Simulation summary

amorphous In-Ga-O with In:Ga = 1:2, O atom (bonded to 2 In and 2 Ga; 3.76 Å from the defect) at interstitial H (charge +1; as a hydroxyl; nearest metals Ga at 2.3 Å, Ga at 2.4 Å, In at 2.8 Å, Ga at 3.0 Å and Ga at 3.0 Å) by r²SCAN (remark: such values missed their lab check; a learned potential made the glass) => ¹⁷O C_Q 3.09 MHz, electric field gradient asymmetry parameter 0.23
the reaction BHI2* → BHI* + I* on Mo(111) by harmonic transition-state theory on rev-vdW-DF2 (remark: this method missed its lab check on barriers; the saddle is mainly another motion than the bond's breaking; a reactant or product has no intact minimum; further bonds break past the saddle) => log10(kf/s⁻¹) at 200 °C 12.2, log10(kf/s⁻¹) at 300 °C 12.2, log10(kf/s⁻¹) at 400 °C 12.2, log₁₀ of the surface reaction probability per collision from the gas phase at 300 °C 0.0
hexagonal La2O3 (P-3m1), Si on La's site next to interstitial O, charge -1, at a 4-fold site of O, C1 but nearly Cs symmetry, local vibrational mode: the 5th highest of 5, mostly of atoms other than the defect's O and Si by r²SCAN (remark: its lab check passed, but had no case like this; the structure may be metastable in r2SCAN; may lie within the host's longitudinal optical band) => harmonic mode shift Δν upon ¹⁸O labeling of one ¹⁶O site 2.56 Å away from the defect O -16.0 cm-1
interstitial H near the SiO2/4H-SiC interfaces on both polar faces (model 3), 0.1 Å into the amorphous SiO2 from interface 2, the C face, (000-1), of 4H-SiC against SiO2, bonded to 1 C at charge +1, bonded to 1 Si at charge -1, Fermi level at the VBM of 4H-SiC, against H2 molecules by HSE (remark: one site in one model; its depth differs with its charge; not checked against measurements) => formation energy (q = -1) 3.80 eV
m-ZrO2, substitutional Sr on the Zr site next to substitutional Ti on the Zr site, ground-state configuration in each charge state by HSE (remark: the pair may not be bound; the supercell may bias an open shell's anisotropy; not checked against measurements) => minimum principal component of the elastic dipole tensor, charge state -3, Fermi level at the valence band maximum (positive for expansion) 8.7 eV, elastic dipole tensor, middle principal component, q = -3, EF at VBM, positive if the defect expands the lattice 12.4 eV, P_max(q = -3, EF = E_VBM), largest eigenvalue of the elastic dipole tensor (positive = expansion) 29.8 eV
OC(O)CHC(O)O* → OC(O)CHCO* + O* on Pt(111) by harmonic transition-state theory on rev-vdW-DF2 (remark: this method missed its lab check on barriers) => log10(kf/s⁻¹) at 200 °C 3.1, log10(kf/s⁻¹) at 300 °C 4.9, log10(kf/s⁻¹) at 400 °C 6.1, common logarithm of the rate constant of the back reaction in s⁻¹ per site, at 300 °C and unit coverages 4.3
hydroxylated m-HfO2(-111) with 2.3 terminal OH, 2.3 bridging OH and 2.3 H2O per nm², surface O atom (bonded to H and Hf, and to Al of the adsorbate; 0.2 Å below the adsorbate-free surface's top heavy atom) beside the adsorbed product of the step O-H* + AlMe2(OiPr) → O-AlMe(OiPr)* + CH4, adsorbate coverage of 0.76 per nm² by r²SCAN on r²SCAN+rVV10 geometries (remark: the product may have lower forms) => ground-state Bader charge of O -1.46 e, Bader atomic charge q(O) in the core-hole final state, hole charge counted -0.88 e
InSb (F-43m) with Tl on 3.12% of the In sites (4.5×10²⁰ cm⁻³), periodic array of neutral dopants, at the undoped r2SCAN+rVV10 lattice, no spin-orbit coupling by LAK on r²SCAN geometries (remark: not checked against measurements) => ΔEV on doping (host-core aligned) 0.014 eV, valence-band-edge spectral weight after doping 100 %, Tl contribution to the valence band maximum 0.8 %, dopant-induced CB edge shift (host-core reference) -0.056 eV, band-unfolding weight of the CBM state 97 %, thallium character of the conduction band edge 3.2 %